r2SCAN predicts that ordered Ga0.5Al1.5O3 (space group Ia-3, #206) has a density of 4.52 g/cm³, an energy above competing phases of 58 meV/atom and a cohesive energy of 6.00 eV/atom.

r2SCAN predicts that CaCu9In2 (space group P4/mbm, #127) has a volume of 14.6 Å³/atom.

r2SCAN predicts that Sc4WRu5 (space group P4/m) has a formation energy of -0.55 eV/atom.

r2SCAN predicts that RbTiO2 (space group R-3m, #166) (remark: the magnetic order is undecided) has a largest atomic moment of 0.61 μB and a magnetisation of 0.00 T.